When a short-circuited TiN(111)/Al0.67Sc0.33N(0001)/TiN(111) capacitor with a wurtzite film and Ti-terminated electrodes (8 cation planes thick, ordered alloy with zigzag chains of the rarer cation, rock-salt TiN strained to fit the film, abrupt single-domain model, polarized from bottom to top, with one N vacancy in the layer of cation plane 2 from the bottom, one per 55 Å², neutral cell) is calculated with PBEsol on r2SCAN+rVV10 geometries (remark: not checked against measurements; the electrode is strained by up to 5.6%), the E_f(vacancy) (vs. N2 at 0 K, uncorrected) is 4.47 eV.
We ran HSE06 on a regular Si-O bond adjacent to the SiO2/Si(001) interface (0.5 Å into the Si from interface 1, total charge 0, reaction: Si-O + H2O → Si-OH + H-O) (remark: one path at one site in one model; not checked against measurements) and found that its EIS relative to neutral site + H2O(g) is -0.05 eV, its transition-state energy, ETS, with the bare neutral site and H2O in the gas phase as the energy zero is 1.46 eV and its energy of the final state with respect to the neutral site plus free H2O is 0.75 eV.
We ran HISS on an O vacancy plus added NH near the interface between amorphous HfO2 and the amorphous InGa3Zn2O8 beneath it (0.2 Å from interface 1 on the amorphous HfO2 side) (remark: one site in one model; the passivant doesn't stay bonded at the defect; includes a wider rearrangement of the stack; the same calculation in HSE06 missed its lab check) and found that its +6/+5 trap level above the valence band edge of amorphous InGa3Zn2O8 is 2.06 eV and its +5/+4 trap level above the valence band edge of amorphous InGa3Zn2O8 is 2.27 eV.
We ran CCSD(T)//ωB97X-D3(BJ) on the gas-phase dissociative ionization e⁻ + PMe2(OSiMe3) → PMe(OSiMe3) + CH3⁺ + 2 e⁻ (remark: not checked against measurements) and found that its thermochemical threshold at 0 K is 12.88 eV.
We ran r2SCAN on Si diffusing by the vacancy mechanism in RuAl (ruthenium aluminide) (Pm-3m, no. 221) (begun from Si on an Ru site and an Ru vacancy, lowest pair configuration with Si relocated to an Al site) (remark: this method missed its lab check) and found that its extrinsic diffusion activation energy (fixed vacancy concentration) is 1.06 eV.
We ran LAK on r2SCAN geometries on an O atom (bonded to 4 In; 2.89 Å from the defect) at an O vacancy holding two H (charge +2; as one H on metal and a hydroxyl; the missing O was bonded to 3 In and 1 Zn; nearest metals In at 2.1 Å, In at 2.3 Å, Zn at 2.3 Å, In at 2.6 Å and Ga at 3.3 Å) in amorphous In-Ga-Zn oxide (In:Ga:Zn = 4:1:1) (remark: such values missed their lab check; a learned potential made the glass) and found that its ¹⁷O C_Q is -1.51 MHz.
We ran RPBE on the Si vacancy on the Si termination of C49-phase TiSi2(021) (lowest-energy surface reconstruction found within the (1×1) cell) (remark: the same calculation in r2SCAN missed its lab check on pure metals' adatoms; its lowest form is 2 × Si vacancy plus Si adatom; a lower path may exist; may depend on the cell's size; uses lower magnetic states in which it wasn't relaxed) and found that its migration barrier across [100] is 1.37 eV, its Ea of diffusion ⊥ [100], formation energy included, stoichiometric crystal at 300 °C is 1.76 eV and its migration barrier across [100] relative to the lowest metastable state on the path is 1.23 eV.
When one NO molecule in a-As2Se3 (most favorable site in one cell, center to nearest glass atom 2.9 Å before insertion, shortest contact after insertion 2.86 Å for N–Se) is calculated with PBE0-D3(BJ) on r2SCAN+rVV10 geometries (remark: not checked against measurements; a learned potential made the glass; the search can miss sites where the gas takes an electron or reacts), the E(host + dissolved gas) − E(host) − E(free gas) is -0.19 eV.
When the etch step (*O)3Si(CH3) + HF(g) + HF(g) → (*O)2SiF(CH3) + *OH + HF(g) (HF breaking the Si-O back bond, with a second HF as the proton's relay) on α-cristobalite SiO2(101) with 4.9 Si-CH3 per 100 Å² (in-plane cell area of 1.63 nm²) is calculated with RPBE//r2SCAN+rVV10 (remark: not checked against measurements), the energy change on co-adsorbing the two unreacted molecules (negative means bound) is -0.41 eV, the E(separated products) − E(separated reactants) is 1.20 eV, the energy of reaction for the most favourable site examined, with reactants and products at infinite separation is -0.05 eV and the energy change on forming the adsorbed products from the separated reactants is 1.26 eV.
When CH3C(CH3)NCCHN* dissociation to CH3C(CH2)NCCHN* + H* on the CoSi2(110) surface exposing both Co and Si is calculated with optB88-vdW//rev-vdW-DF2 (remark: the same calculation in rev-vdW-DF2 missed its lab check), the ETS − EIS, with the adsorbed reactant as initial state is 1.04 eV.
When an O atom (bonded to 2 Ga and 1 Zn; 1.59 Å from the defect) at interstitial H (charge -1; as a hydroxyl; nearest metals Ga at 2.4 Å, Zn at 2.5 Å, Zn at 2.5 Å, Ga at 2.8 Å and Ga at 3.0 Å) in amorphous gallium zinc oxide with an atomic Ga:Zn ratio of 1:1 is calculated with r2SCAN (remark: such values missed their lab check; a learned potential made the glass; metals trap two of the electrons), the ¹⁷O C_Q is 3.48 MHz and the ηQ is 0.44.
We ran r2SCAN+rVV10 on rev-vdW-DF2 geometries on an ordered monolayer of the phosphonic acid C10H6F17O3P (R-PO(OH)2 → RPO3* + H2, R = 1H,1H,2H,2H-perfluorodecyl) on bare Ag(111) surface (remark: this kind of calculation missed its lab check) and found that its coverage Γ of lowest E per molecule (tested at 2.32, 2.78 and 3.47) is 2.78 molecules/nm².
When B substituting for W in amorphous W36Si14N50 (avg. over sites) is calculated with r2SCAN (remark: not checked against measurements; a learned potential made the glass), the substitution energy relative to bulk B and bulk W is -0.20 eV.
When a C atom (in C3H8N; bonded to 2 H, N and C) of reacted Hf(NEtMe)4 (split into C9H24HfN3 (on Mo and O) and C3H8N (on Mo)) on Mo(110), with half a layer of O in threefold hollows (2×1) (coverage 0.55 per nm²) is calculated with RPBE ΔSCF on r2SCAN+rVV10 geometries (remark: not checked against measurements; other products may be lower), the core-level C 1s binding-energy shift (relative to C bonded to 2 H, N and C in gaseous Hf(NEtMe)4, after adding the adsorbate-free surface's work function) is -0.66 eV.
We ran optB86b-vdW on r2SCAN geometries on a Be-for-Al substitution in Mo3Al (Pm-3n, no. 223) (rich limits from the elemental reference phases or the onset of spontaneous vacancy formation, neglecting secondary compound phases) (remark: not checked against measurements) and found that its dissolution energy of Be from bulk Be (Mo-rich) is -0.07 eV and its dissolution energy of Be from bulk Be (Al-rich) is 0.84 eV.
When the aqueous WO2(OH)-OWO2OH + H3PO4 reaction (W–O cleavage, WO3 cluster model) (6 extra explicit H2O, [etchant] = 1 M, incoming ligand coordinates to the metal first) is calculated with r2SCAN-D4/SMD//B3LYP-D4 (remark: this method missed its lab check; includes the metal's uptake of water; the metal may hold too few waters; forms with a further bridge, which can be much lower, were left out), the ΔG(separated reactants → reactant complex) at 25 °C is -58.3 kJ/mol, the ΔG of TS1 for W-O bond formation at 25 °C with respect to the separate reactants is -34.9 kJ/mol, the ΔG of the intermediate vs. separated reactants (bond intact, new ligand other than H2O on the metal, 25 °C) is -60.8 kJ/mol and the Gibbs free energy of the product complex relative to the separated reactants at 25 °C is -51.0 kJ/mol.
When an O atom (bonded to 4 In; to 3 In without the defect; 3.16 Å from the defect) at an O vacancy with one H 2.9 Å away (charge -1; as H on metal; the missing O was bonded to 2 Ga and 1 Zn; the metals nearest to the vacant site are In at 2.1 Å, In at 2.1 Å, Zn at 2.2 Å, Zn at 3.3 Å and Ga at 3.4 Å) in amorphous In-Ga-Zn oxide (In:Ga:Zn = 2:1:2) is calculated with LAK on r2SCAN geometries (remark: such values missed their lab check; a learned potential made the glass; it may ionize in a larger cell; metals trap two of the electrons, and in HSE06 such forms are almost never as stable as charge +1; includes a lasting rearrangement of the glass), the ¹⁷O C_Q is 2.80 MHz.
When the etch step (*F)(*SbH)GaF2 → the surface without it + GaF3(g) (GaF3 leaving; once the site has reacted with 3 HF) on bare GaSb(110) surface (cell area 1.58 nm²) is calculated with RPBE//r2SCAN+rVV10 (remark: not checked against measurements; no saddle was found), the activation barrier is 0.86 eV.
When an O atom (bonded to 2 In and 2 Zn at 1.96 to 2.21 Å) in amorphous In-Zn oxide (In:Zn = 1:2) (defect-free, quenched sample 3) is calculated with LAK on r2SCAN geometries (remark: such values missed their lab check; a learned potential made the glass), the ¹⁷O C_Q is 2.04 MHz.
When the reaction Cu(dmap)2* → Cu(CH3N(CH3)CH2C(CH3)O)(dmap)* + H* on Al/Cu-terminated θ-CuAl2(101) (dmap: 1-dimethylamino-2-propoxide) is calculated with optB88-vdW//rev-vdW-DF2 (remark: this method puts whole depositions too far uphill; a bond is so stretched that an adsorbate may be little more than its pieces), the energy change of the surface reaction, each species adsorbed on its own is 0.65 eV.
We ran r2SCAN ΔSCF on r2SCAN+rVV10 geometries on a C atom (bonded to H and 2 C, and to Si of the surface) of intact adsorbed pyridine on (2×2) adatom and rest-atom reconstruction of bare Si(111) (adsorption density 0.65 nm⁻²) (remark: not checked against measurements; the real surface's full reconstruction is left out) and found that its core-level C 1s binding-energy shift (relative to C bonded to H and 2 C in gaseous pyridine, 1.39 and 1.39 Å from its heavy neighbours) is -1.89 eV, its initial-state part of the C 1s shift (relative to C bonded to H and 2 C in gaseous pyridine, 1.39 and 1.39 Å from its heavy neighbours) is 0.46 eV and its final-state (screening) part of the C 1s shift (relative to C bonded to H and 2 C in gaseous pyridine, 1.39 and 1.39 Å from its heavy neighbours) is -2.35 eV.
We ran HSE06 on the complex formed by a Cd-for-Ga substitution and interstitial Li in GaN (gallium nitride) (lowest-energy configuration for each charge state) (remark: not checked against measurements) and found that its thermodynamic transition level ε(+1/0) relative to the valence band maximum at a hydrostatic volumetric strain of -1.5% is 0.075 eV, its thermodynamic transition level ε(+1/0) relative to the valence band maximum at a hydrostatic volumetric strain of +1.5% is 0.085 eV, its ε(+1/0) − E_VBM at -2% biaxial (001) strain is 0.071 eV, its (+1/0) charge transition level above the VBM at -1% strain under uniaxial stress along [100], most favorable defect orientation is 0.049 eV and its (+1/0) charge transition level above the VBM at +1% strain under uniaxial stress along [100], most favorable defect orientation is 0.061 eV.
When scission of Al(C2H5)(CH3)* into Al(CH3)* and C2H5* on Al-terminated ZrAl3 (110) in the D0₂₃ (ZrAl3-type) structure is calculated with RPBE//rev-vdW-DF2 (remark: this method puts whole depositions too far uphill), the energy change of the surface reaction, each species adsorbed on its own is -0.27 eV.
When the Sb_5 cluster on W(110) with a 1/2 ML (2×1) O overlayer in threefold hollows (lowest-energy 3D or upright configuration) is calculated with r2SCAN+rVV10, the shortest Sb-Sb distance in the cluster is 2.76 Å, the min. distance to a surface oxygen atom is 2.19 Å, the Q_Bader of the cluster is 0.42 e, the cluster net spin magnetic moment from Hirshfeld analysis is 0.0 μB and the metal–support adhesion energy of the whole cluster, with the free cluster held in its adsorbed shape (positive if bound) is 6.49 eV.
When NiGe (nickel germanide) (Pnma, no. 62) (MnP-type cell with c > a > b, [010] shear loading on (101), otherwise stress-free) is calculated with r2SCAN (remark: the structure may change to another form before the highest stress), the strain normal to the shear plane at 11.4% shear strain is 0.6 %, the strain normal to the shear plane at 12.2% shear strain is 0.5 %, the strain normal to the shear plane at 14% shear strain is 0.1 %, the strain normal to the shear plane at 17.5% shear strain is -0.7 %, the strain normal to the shear plane at 19.9% shear strain is -1.4 % and the strain normal to the shear plane at 20.6% shear strain is -1.7 %.
When the aqueous conversion of [Hg(C3H3O4)(H2O)4]⁺ (distorted trigonal bipyramidal, singlet, ligand bound by 1 carboxyl O, protonated at carboxyl O) to [Hg(C3H3O4)(H2O)5]⁺ (octahedral, singlet, ligand bound by 1 carboxyl O, protonated at carboxyl O) (balanced by liquid water; ligand, in any protonation state: malonate) is calculated with ωB97M-V/SMD//B3LYP-D4 with no outer waters (remark: not checked against measurements), the standard Gibbs energy change at 25 °C is 6.9 kJ/mol.
We ran PBEsol ΔSCF on r2SCAN+rVV10 geometries on a C atom (bonded to 2 O and C, and to O of the surface) of intact adsorbed CF3COOH on bare monoclinic ZrO2(-111) (coverage 0.75 per nm²) (remark: its lab check passed, but had no case like this; at best metastable, as a reacted form is lower; a bond of the surface opens) and found that its C 1s BE (vs. E_vac of the adsorbate-free surface, one-point calibration to experiment) is 294.52 eV.
When an O atom (neighbours In at 2.08 Å (which has 5 O), In at 2.15 Å (5 O), In at 2.24 Å (6 O)) in amorphous indium gallium oxide with an atomic In:Ga ratio of 2:1 (no defects, quench #4, broadening = 1 eV, energy calibrated to expt. ZnO peak) is calculated with r2SCAN with half a core hole (remark: not checked against measurements; a learned potential made the glass), the O K-edge absorption intensity at the top of peak 1 of 4 (as a cross section) is 0.91 Mb, the O K-edge XANES peak height (absolute cross section, 2nd of 4 peaks) is 0.88 Mb, the absolute height of the 3rd of 4 oxygen K-edge absorption peaks is 0.90 Mb and the O K-edge NEXAFS peak height (absolute cross section, 4th of 4 peaks) is 0.84 Mb.
When a W-for-Si substitution in 3C-silicon carbide (F-43m, no. 216) (total spin moment of 0 μB in the +2 charge state and 1 μB in the +1 charge state) is calculated with r2SCAN (remark: such barriers missed their lab check, and real ones can be far lower), the Eb (Marcus), electron capture, q = +2 is 0.31 eV, the ΔEb for hole capture, q = +1 (classical, from potential energy curves along the configuration coordinate) is 0.23 eV and the Eb (Marcus), hole capture, q = +1 is 0.23 eV.
When the recoil ejection of HfF from the surface of reconstructed bare monoclinic HfO2(001) with O then replaced by 2 F at 5.7 per nm² (12.41 eV recoil of HfF as a whole along the outward surface normal, 3 Hf-O and 3 Hf-F bonds to the surface, Hf 1.69 Å below the highest atom, 1.06 nm² cell, 0 K, single trajectory, departing fragment = kicked atoms plus any ligands still attached, minus any atoms that broke away) is calculated with r2SCAN molecular dynamics (remark: may be off, as the trajectory didn't conserve energy well), the perpendicular kinetic energy of the ejecting fragment, t = 183.32 fs is 1.05 eV, the perpendicular kinetic energy of the ejecting fragment, t = 240.32 fs is 0.68 eV and the perpendicular kinetic energy of the ejecting fragment, t = 306.18 fs is 0.52 eV.
We ran harmonic transition-state theory on optB88-vdW//rev-vdW-DF2 on the surface step Si2H6* + Br* → SiH3SiH2* + HBr* on the Si-terminated (112) surface of tetragonal MoSi2 with 6.5 pre-adsorbed Br per nm² (A = 1.24 nm²) (remark: the same calculation in rev-vdW-DF2 missed its lab check on clean surfaces' barriers; the surface itself rearranges; the layer rearranges into a higher form than its reference, and a lower one may exist; the layer has a lower arrangement that the search missed; the barrier may be too high, as the path starts above the reactants' lowest state) and found that its 300 °C reverse rate constant per site at unit coverages, log10(k/s⁻¹) is 0.6.
We ran B2GP-PLYP-D3(BJ)//ωB97X-D3(BJ) on gaseous PdH(hfac) (name: (hexafluoroacetylacetonato)hydridopalladium) (remark: not checked against measurements) and found that its adiabatic ionization potential with rearrangement of the cation is 7.60 eV, its E(neutral) − E(anion) with both at the neutral equilibrium geometry is 2.12 eV, its electron affinity E(optimized neutral) − E(optimized anion) is 2.51 eV and its E(neutral) − E(anion) at the anion's equilibrium geometry is 3.21 eV.